Compound	Space group	Method	Result
CoPTe	Pmn21	DFT-r2SCAN	mean Bader basin volume (Co) 11.2 Å³; mean Bader basin volume (P) 17.6 Å³; mean Bader basin volume (Te) 22.4 Å³
Y2AlF9	P-3m1	DFT-r2SCAN	elastic constant (C11) 141 GPa; elastic constant (C12) 50.8 GPa; elastic constant (C13) 79.8 GPa; elastic constant (C33) 112 GPa; elastic constant (C44) 75.0 GPa; elastic constant (C14) -42.1 GPa
Ag4AuSn	Amm2	DFT-r2SCAN	electrons per atom (filled shells, Ag 4d) 9.9; band centre from the Fermi level (filled shells, Ag 4d) -4.95 eV; electrons per atom (filled shells, Au 5d) 9.8; band centre from the Fermi level (filled shells, Au 5d) -4.21 eV; electrons per atom (filled shells, Sn 5s) 1.6; band centre from the Fermi level (filled shells, Sn 5s) -7.44 eV
Ba2CuMgMn2F14	P-1	r2SCAN+U shifted to the HSE06 gap	refractive index at long wavelengths 1.55; electronic permittivity 2.41; refractive index at 589 nm 1.57; birefringence at long wavelengths 0.041; birefringence at 589 nm 0.041; Abbe number 45
C20H18CoN6O10	P-1	r2SCAN+rVV10	mean Bader charge (Co) 1.42 e; mean Bader charge (C) 0.65 e; mean Bader charge (O) -1.25 e; mean Bader charge (N) -1.33 e; mean Bader charge (H) 0.34 e
Hf2Rh5Sn intermetallic	Pbam	DFT-r2SCAN	electrons per atom (filled shells, Sn 5p) 2.7; band centre from the Fermi level (filled shells, Sn 5p) -3.98 eV
Ta4Pt5Zn	P4/mmm	DFT-r2SCAN	formation energy -0.69 eV per atom
SrSc2Si3O10	P21/m	DFT-r2SCAN	mean Bader charge (Sr) 1.69 e; mean Bader charge (Sc) 2.17 e; mean Bader charge (Si) 3.32 e; mean Bader charge (O) -1.60 e
sodium tin chloride Na4SnCl6	Cmcm	DFT-r2SCAN	formation energy -1.82 eV per atom
Ag2P2O5F2	C2/c	r2SCAN with spin–orbit coupling	valence spin splitting 0.00 meV; valence spin splitting coefficient α 0.00 eV Å; conduction spin splitting 0.00 meV; conduction spin splitting coefficient α 0.00 eV Å
ZrSnTe	I4/mmm	DFT-r2SCAN	nearest neighbours (Sn–Sn) 2.90 Å; nearest neighbours (Zr–Te) 3.08 Å
Ba3Pt8Sn intermetallic	R3m	DFT-r2SCAN	states at the Fermi level 0.50 per eV per atom